At the RPBE on r2SCAN geometries level, vacancy-mediated Sc diffusion in Al₃Ni₂ in P-3m1 (on the Al sublattice, in a pair with one Al vacancy) (remark: not checked against measurements; the host rearranges differently round the pair and the lone vacancy; in the lowest pair an atom of Ni has filled the Al vacancy and left its own site empty) shows a vacancy–solute binding energy, positive for attraction of 0.67 eV.
At the r2SCAN meta-GGA level, vacancy-mediated K diffusion in Si₂Ta in P6₂22 (on the Si sublattice, in a pair with one Si vacancy) (remark: not checked against measurements) shows a vacancy–solute binding energy, positive for attraction of 2.17 eV.
At the RPBE on r2SCAN geometries level, vacancy-mediated Ca diffusion in CTa₂ in P-3m1 (on the Ta sublattice, in a pair with one Ta vacancy) (remark: not checked against measurements) shows a vacancy–solute binding energy, positive for attraction of 1.45 eV.
According to RPBE on r2SCAN geometries, vacancy-mediated W diffusion in Al₂Au in Fm-3m (on the Al sublattice, in a pair with one Al vacancy) (remark: not checked against measurements) has a vacancy–solute binding energy, positive for attraction of 1.04 eV.
At the RPBE on r2SCAN geometries level, vacancy-mediated Sn diffusion in NNb₂ in P-31m (on the Nb sublattice, in a pair with one Nb vacancy) (remark: not checked against measurements; the host rearranges differently round the pair and the lone vacancy) shows a vacancy–solute binding energy, positive for attraction of 0.64 eV.
According to PBEsol on r2SCAN geometries, vacancy-mediated Zr diffusion in B₂Ti in P6/mmm (on the Ti sublattice, in a pair with one Ti vacancy) (remark: not checked against measurements; may not be converged with the cell's size) has a vacancy–solute binding energy, positive for attraction of 0.02 eV.
At the optB86b-vdW on r2SCAN geometries level, Ir migration by the vacancy mechanism in WSi2 in I4/mmm (on W's site, paired with a vacancy of W) (remark: not checked against measurements; may not be converged with the cell's size) shows a vacancy–solute binding energy, positive for attraction of 0.28 eV.
At the r2SCAN meta-GGA level, vacancy-mediated Zr diffusion in NTa₂ in P-31m (on the Ta sublattice, in a pair with one Ta vacancy) (remark: not checked against measurements) shows a vacancy–solute binding energy, positive for attraction of 0.04 eV.
At the PBEsol on r2SCAN geometries level, vacancy-mediated Ir diffusion in NNb in P-6m2 (on the Nb sublattice, in a pair with one Nb vacancy) (remark: not checked against measurements) shows a vacancy–solute binding energy, positive for attraction of 1.47 eV.
At the r2SCAN meta-GGA level, vacancy-mediated Rh diffusion in CTi in Fm-3m (on the C sublattice, in a pair with one C vacancy) (remark: not checked against measurements) shows a vacancy–solute binding energy, positive for attraction of 0.48 eV.
According to RPBE on r2SCAN geometries, K migration by the vacancy mechanism in NbB2 in P6/mmm (on Nb's site, paired with a vacancy of Nb) (remark: not checked against measurements) has a vacancy–solute binding energy, positive for attraction of 0.02 eV.
At the RPBE on r2SCAN geometries level, vacancy-mediated Os diffusion in AlCTa₂ in P6₃/mmc (on the Al sublattice, in a pair with one Al vacancy) (remark: not checked against measurements; a lower resting form in this method isn't counted; the host rearranges differently round the pair and the lone vacancy) shows a vacancy–solute binding energy, positive for attraction of 0.02 eV.
According to PBEsol on r2SCAN geometries, vacancy-mediated Ca diffusion in Si₂Ti in Fddd (replacing silicon, with a silicon-site vacancy as its partner, axes labelled in order of increasing length a, b, c) (remark: not checked against measurements) has a vacancy–solute binding energy, positive for attraction of 1.48 eV.
At the optB86b-vdW on r2SCAN geometries level, Cr migration by the vacancy mechanism in IrAl in Pm-3m (on Ir's site, paired with a vacancy of Ir) (remark: not checked against measurements) shows a vacancy–solute binding energy, positive for attraction of -0.31 eV.
At the RPBE on r2SCAN geometries level, vacancy-mediated W diffusion in AlOs in Pm-3m (on the Al sublattice, in a pair with one Al vacancy) (remark: not checked against measurements; in the lowest pair an atom of Os has filled the Al vacancy and left its own site empty) shows a vacancy–solute binding energy, positive for attraction of 0.03 eV.
At the PBEsol on r2SCAN geometries level, Cd migration by the vacancy mechanism in VN in P-6m2 (on N's site, paired with a vacancy of N) (remark: not checked against measurements; a structure wasn't relaxed in its final electronic state; the host rearranges differently round the pair and the lone vacancy) shows a vacancy–solute binding energy, positive for attraction of 1.20 eV.
According to RPBE on r2SCAN geometries, vacancy-mediated Y diffusion in CMo₂ in Pbcn (Mo-site substitution plus Mo vacancy, a < c < b cell convention) (remark: not checked against measurements) has a vacancy–solute binding energy, positive for attraction of 0.98 eV.
At the PBEsol on r2SCAN geometries level, Bi migration by the vacancy mechanism in IrO2 in P42/mnm (on Ir's site, paired with a vacancy of Ir) (remark: not checked against measurements) shows a vacancy–solute binding energy, positive for attraction of 0.62 eV.
According to RPBE on r2SCAN geometries, vacancy-mediated K diffusion in CMo in P-6m2 (on the Mo sublattice, in a pair with one Mo vacancy) (remark: not checked against measurements; the host rearranges differently round the pair and the lone vacancy) has a vacancy–solute binding energy, positive for attraction of 3.17 eV.
At the RPBE on r2SCAN geometries level, vacancy-mediated Pd diffusion in MoP in P-6m2 (on the Mo sublattice, in a pair with one Mo vacancy) (remark: not checked against measurements; a structure wasn't relaxed in its final electronic state) shows a vacancy–solute binding energy, positive for attraction of 0.21 eV.
At the r2SCAN meta-GGA level, Ti migration by the vacancy mechanism in NbC in Fm-3m (on Nb's site, paired with a vacancy of Nb) (remark: not checked against measurements) shows a vacancy–solute binding energy, positive for attraction of -0.06 eV.
According to r2SCAN meta-GGA, Be migration by the vacancy mechanism in TaN in P-62m (on Ta's site, paired with a vacancy of Ta) (remark: not checked against measurements; may not be converged with the cell's size) has a vacancy–solute binding energy, positive for attraction of 0.43 eV.
At the optB86b-vdW on r2SCAN geometries level, vacancy-mediated In diffusion in RuTi in Pm-3m (on the Ru sublattice, in a pair with one Ru vacancy) (remark: not checked against measurements; a structure wasn't relaxed in its final electronic state) shows a vacancy–solute binding energy, positive for attraction of 0.07 eV.
According to RPBE on r2SCAN geometries, Ta migration by the vacancy mechanism in RuAl in Pm-3m (starting from Ta on Ru's site and a vacancy of Ru, whose lowest pair has Ta moved to Al's site) (remark: not checked against measurements; the host rearranges differently round the pair and the lone vacancy) has a vacancy–solute binding energy, positive for attraction of 0.67 eV.
At the optB86b-vdW on r2SCAN geometries level, vacancy-mediated Ir diffusion in NV₂ in P-31m (substituting for V, as a complex with a vacant V site) (remark: not checked against measurements) shows a vacancy–solute binding energy, positive for attraction of 0.51 eV.
According to PBEsol on r2SCAN geometries, Mg migration by the vacancy mechanism in PtAl2 in Fm-3m (on Al's site, paired with a vacancy of Al) (remark: not checked against measurements) has a vacancy–solute binding energy, positive for attraction of 0.07 eV.
At the optB86b-vdW on r2SCAN geometries level, vacancy-mediated Ge diffusion in Si₃Ti₅ in P6₃/mcm (Ge substituting for Ti together with an Ti vacancy as the initial state, whose lowest-energy solute-vacancy complex places Ge on an Si site) (remark: not checked against measurements; the host rearranges differently round the pair and the lone vacancy) shows a vacancy–solute binding energy, positive for attraction of 0.35 eV.
According to r2SCAN meta-GGA, Os migration by the vacancy mechanism in Ni3Si in Pm-3m (on Ni's site, paired with a vacancy of Ni) (remark: not checked against measurements) has a vacancy–solute binding energy, positive for attraction of 0.21 eV.
According to PBEsol on r2SCAN geometries, vacancy-mediated La diffusion in MoSi₂ in I4/mmm (on the Si sublattice, in a pair with one Si vacancy) (remark: not checked against measurements; may not be converged with the cell's size) has a vacancy–solute binding energy, positive for attraction of 2.32 eV.
According to RPBE on r2SCAN geometries, vacancy-mediated Mn diffusion in Ni₂Si in Pnma (Ni-substitutional, in a pair with V_Ni, axes chosen so that c > a > b) (remark: not checked against measurements) has a vacancy–solute binding energy, positive for attraction of 0.16 eV.
At the RPBE on r2SCAN geometries level, vacancy-mediated Be diffusion in CW in P-6m2 (on the W sublattice, in a pair with one W vacancy) (remark: not checked against measurements; may not be converged with the cell's size; the host rearranges differently round the pair and the lone vacancy) shows a vacancy–solute binding energy, positive for attraction of 1.05 eV.
At the optB86b-vdW on r2SCAN geometries level, vacancy-mediated Bi diffusion in AlNi in Pm-3m (on the Al sublattice, in a pair with one Al vacancy) (remark: not checked against measurements; in the lowest pair an atom of Ni has filled the Al vacancy and left its own site empty) shows a vacancy–solute binding energy, positive for attraction of 0.94 eV.